TaNbV2Cr2 in Imm2
functional: r²SCAN
formation enthalpy: -0.05 eV per atom

Au$_{2}$GeO$_{3}$ in Imm2
functional: GGA-PBEsol
formation enthalpy: -0.50 eV per atom

BaRh$_{3}$Pb$_{2}$ in P6/mmm
functional: r²SCAN
formation enthalpy: -0.31 eV per atom

La$_{2}$CuAu$_{3}$Sb$_{4}$ in P$\bar{4}$m2
functional: DFT-LDA
remark: doubtful: it includes the strain energy of another functional's geometry
formation enthalpy: -0.50 eV per atom